Computed values

| compound | space group | case | theory | result |
|---|---|---|---|---|
| MnRh2Al | Fm-3m | (110) surface, 4.2 Å film | optB86b-vdW | D(E) averaged from about 0.2 eV below to about 0.2 eV above E_F 0.888 states/eV per atom; largest on-site spin moment 3.750 μ_B |
| PtCo4Fe (10-10) | P6/mmm, hexagonal | 6.9 Å film | DFT (PBEsol) | D(E) averaged from about 0.2 eV below to about 0.2 eV above E_F 0.973 states/eV per atom; spin polarization around the Fermi energy -70.30 %; largest on-site spin moment 2.710 μ_B |
| NbSc2Si2 | P4/mbm, tetragonal | - | r2SCAN meta-GGA | D(E) averaged from about 0.2 eV below to about 0.2 eV above E_F 0.727 states/eV per atom |
| W4Pt5Cu | P4/mmm | (101) surface, 10.8 Å film | r2SCAN+SOC | D(E) averaged from about 0.2 eV below to about 0.2 eV above E_F 0.670 states/eV per atom |
| Co2Fe3 (1 1 0) | P4/mmm, tetragonal | 7.9 Å film | DFT (PBEsol) | D(E) averaged from about 0.2 eV below to about 0.2 eV above E_F 0.733 states/eV per atom; spin polarization around the Fermi energy -54.05 %; largest on-site spin moment 2.869 μ_B |
| Al4NiSc2Si2 (1 0 1) | I4/mmm, tetragonal | 7.8 Å film | DFT (PBEsol) | D(E) averaged from about 0.2 eV below to about 0.2 eV above E_F 0.535 states/eV per atom |
| ZnAg8Au2 | - | film, in (001) orientation,, about 12 Å thick (on the ordered crystal's own axes), with Mg for the outermost Ag | HSE06 hybrid DFT | D(E) averaged from about 0.2 eV below to about 0.2 eV above E_F 0.262 states/eV per atom |
| Heusler ScPd2Al | Fm-3m | (110) surface, 4.5 Å film | mBEEF | D(E) averaged from about 0.2 eV below to about 0.2 eV above E_F 0.571 states/eV per atom |